DFT results

We ran r²SCAN on orthorhombic AgGe₄IrLa₂ (Amm2, No. 38) and found that its electrons per atom (filled shells, Ag 4d) is 9.7, its band centre from the Fermi level (filled shells, Ag 4d) is -5.64 eV, its electrons per atom (filled shells, Ge 4s) is 1.4, its band centre from the Fermi level (filled shells, Ge 4s) is -8.74 eV, its electrons per atom (filled shells, Ge 4p) is 2.8 and its band centre from the Fermi level (filled shells, Ge 4p) is -3.08 eV.
We ran r²SCAN on monoclinic Au₂Cu₄Pt₃ (C2/m, No. 12) and found that its electrons per atom (filled shells, Pt 5d) is 9.2, its band centre from the Fermi level (filled shells, Pt 5d) is -2.92 eV, its electrons per atom (filled shells, Cu 3d) is 9.8, its band centre from the Fermi level (filled shells, Cu 3d) is -2.38 eV, its electrons per atom (filled shells, Au 5d) is 9.7 and its band centre from the Fermi level (filled shells, Au 5d) is -4.73 eV.
When tetragonal CuGa₅Zr (P4/mmm, No. 123) is calculated with r²SCAN, the interband ε2 (3 eV) is 19 and the interband ε2 (5 eV) is 9.1.
When hexagonal CmHTe (P6̄m2, No. 187) is calculated with r²SCAN, the energy above hull is 0.0 meV/atom, the cohesive energy is 4.06 eV/atom, the density is 10.05 g/cm³, the net moment is 0.00 μB per formula unit and the formation energy with spin-orbit coupling is -1.245 eV/atom.
When tetragonal Ge₂Pd₂Y (I4/mmm, No. 139) is calculated with r²SCAN, the absorption of a small sphere in water (400 to 700 nm) is 24 μm²/μm³ and the absorption of a small sphere in water (700 to 1350 nm) is 6.6 μm²/μm³.
When orthorhombic In₂RhS₄ (Imma, No. 74) is calculated with r²SCAN, the absorption of a small sphere in water (400 to 700 nm) is 8.3 μm²/μm³ and the absorption of a small sphere in water (700 to 1350 nm) is 9.6 μm²/μm³.
We ran r²SCAN on tetragonal In₃La₅ (I4/mcm, No. 140) and found that its net moment is 0.1 μB per atom.
We ran r²SCAN on orthorhombic AsNbSc (Pnma, No. 62) and found that its mean Bader basin volume (Sc) is 11.7 Å³, its mean Bader basin volume (Nb) is 19.2 Å³ and its mean Bader basin volume (As) is 24.0 Å³.
We ran r2SCAN+rVV10 on tetragonal Ba₂S₂Se₂U (I4/mmm, No. 139) and found that its states at Fermi level with spin-orbit coupling is 0.56 per eV per atom.
When hexagonal CaLaPd₆ (P6̄m2, No. 187) is calculated with r²SCAN, the interband ε2 (0.5 eV) is 57, the interband ε2 (0.75 eV) is 30, the interband ε2 (1 eV) is 21, the interband ε2 (1.25 eV) is 17, the interband ε2 (1.5 eV) is 14 and the interband ε2 (2 eV) is 16.
We ran r²SCAN on U4RuPt (P1) and found that its plasma frequency is 1.58 eV, its rms Fermi velocity is 1.14 ×10⁵ m/s, its resistivity times mean free path is 24.5 ×10⁻¹⁶ Ω m², its lowest plasma frequency is 1.29 eV, its highest plasma frequency is 1.85 eV and its resistivity times mean free path along best axis is 19.1 ×10⁻¹⁶ Ω m².
We ran r²SCAN on CuCoS4 (P2/m) and found that its mean Bader charge (Cu) is 0.67 e, its mean Bader charge (Co) is 0.77 e and its mean Bader charge (S) is -0.36 e.
We ran r²SCAN on Ti4Ge3Si (P21/m) and found that its energy of formation is -0.7 eV per atom.
We ran r²SCAN on hexagonal Au₃Ga₆Y₂ (P6̄2m, No. 189) and found that its mean Bader charge (Y) is 1.82 e, its mean Bader charge (Au) is -1.51 e and its mean Bader charge (Ga) is 0.15 e.
When monoclinic Cd₂K₂O₃ (P2₁/c, No. 14) is calculated with r²SCAN, the bulk modulus is 54 GPa.
When rhombohedral Al₂Au₄CaZn (R3̄m, No. 166) is calculated with r²SCAN, the reflectance (450 nm) is 65 %, the reflectance (550 nm) is 69 %, the reflectance (633 nm) is 75 % and the reflectance (650 nm) is 76 %.
We ran r²SCAN on ZrNb2Co (P21/m) and found that its quadrupole coupling size (Nb) is 9.91 MHz, its highest NQR line (Nb) is 1.62 MHz, its field gradient Vzz (Co) is 4.97 ×10²¹ V/m², its field gradient's asymmetry (Co) is 0.48, its quadrupole coupling size (Co) is 50.5 MHz and its highest NQR line (Co) is 10.6 MHz.
We ran r²SCAN on hexagonal Al₃CaPd₂ (P6/mmm, No. 191) and found that its plasma frequency is 5.55 eV, its rms Fermi velocity is 6.47 ×10⁵ m/s, its resistivity times mean free path is 11.6 ×10⁻¹⁶ Ω m², its lowest plasma frequency is 5.44 eV, its highest plasma frequency is 5.75 eV and its resistivity times mean free path along best axis is 11.5 ×10⁻¹⁶ Ω m².
When Ba3Ag9Zn2 (Immm) is calculated with r²SCAN, the volume is 25 Å³ per atom.
We ran HSE06 on triclinic F₃O₂V₂ (P1̄, No. 2) and found that its theoretical least direct gap is 2.16 eV.
We ran r²SCAN on rhombohedral AlH₆La (R3̄m, No. 166) and found that its gap slope with pressure is 29.3 meV/GPa, its theoretical gap slope with log volume is -1.97 eV, its theoretical least direct gap slope with log volume is -0.87 eV and its hydrostatic bulk modulus is 67.3 GPa.
We ran r2SCAN+rVV10 on triclinic C₂₂H₂₈I₄N₄O₂PtS₂ (P1̄, No. 2) and found that its distance to the next valence band is 0.12 eV.
We ran r2SCAN+rVV10 on hexagonal Ba₂Cu₂PSb (P6̄m2, No. 187) and found that its reflectance (450 nm) is 35 %, its reflectance (550 nm) is 40 %, its reflectance (633 nm) is 39 % and its reflectance (650 nm) is 40 %.
We ran r²SCAN on rhombohedral O₆RhSr₃Y (R3̄c, No. 167) and found that its distance to the next valence band is 0.00 eV.